Compound & Space group & System & Functional & Remark & Result \\
\hline
magnesium aluminum selenide MgAl2Se4 & - & Cd atom occupying an Al lattice site (Cd(Al)) in a sheet, 1-in-8 replacement & HSE06 hybrid DFT & doubtful & E_vac − EF 6.40 eV \\
KMnF3 & - & (100) film, about 9 Å thick, with H for the outermost F & DFT (PBEsol) & - & VBM depth below vacuum 3.75 eV \\
InGaSeTe & - & freestanding sheet & PBEsol+D3(BJ) & doubtful & electron affinity 4.71 eV \\
RhTe6Cl3 & R-3c & S substituting for Cl, 1 in 12 & HSE06+D3(BJ) & doubtful & total magnetization of the cell 0.500 μ_B; largest on-site spin moment 0.087 μ_B \\